Simulation summary

| formula | space group | system | theory | remark | result | experiment |
|---|---|---|---|---|---|---|
| WNb5 | C2/m | on the lattice of WMo5 | HSE12s | - | DOS near E_F (about ±0.2 eV) 0.954 states/eV per atom | - |
| YTl2InCl6 | R3 | - | HSE06 | without LO-TO splitting | highest phonon wavenumber at q = 0 (without LO–TO splitting) 256 cm-1 | - |
| Nb | Fddd | +0.75% biaxial strain in the (010) plane | HSE06 | - | lowest zone-center optical phonon frequency (negative if imaginary) 35.78 cm-1 | - |
| PbGe3O8 | P2/m | - | LDA | - | computed bandgap 0.29 eV | - |
| SnSiGe2 | Fmm2 | +1.5% biaxial strain in the (010) plane | PBEsol | - | mean atomic volume 26.6 A^3/atom | - |
| Mg2PN3 | Cmc21 | -1% biaxial strain in the (100) plane | r2SCAN | - | lowest zone-center optical phonon frequency (negative if imaginary) 249.2 cm-1; κ_l,avg (300 K) 28.28 W/(m·K); lattice thermal conductivity (κ_xx + κ_yy + κ_zz)/3 at 300 K with one isotope per element 29.02 W/(m·K) | - |
| Ba3Mg2Cu2As4 | P-3m1 | - | PET-OMat-S+D3(BJ) (machine-learned potential) | - | formation energy per atom -0.80 eV/atom | - |
| Hf2ZrC | C2/m | - | vdW-DF3-opt2 | - | DOS near E_F (about ±0.4 eV) 0.846 states/eV per atom; ΔH_mix relative to Zr3C (Immm) and Hf3C (Immm) 8.087 meV/atom | - |
| TlAlPAs | Cm | on the lattice of InAlPAs | GW (G0W0 from r2SCAN) | - | computed E_g^dir 1.064 eV | - |
| Cd2Nb2S7 | C2/m | - | optB86b-vdW | doubtful: it includes the strain energy of another functional's geometry | formation energy per atom -0.68 eV/atom | - |
| Ca2SnO4 | Pnma | - | PBEsol | - | computed E_g^dir 2.472 eV | Ca2SnO4 (Pbam): band gap = 5.05 eV |
| full-Heusler NbFe2Ga | Fm-3m | - | SCAN | - | mean atomic volume 12.7 A^3/atom | - |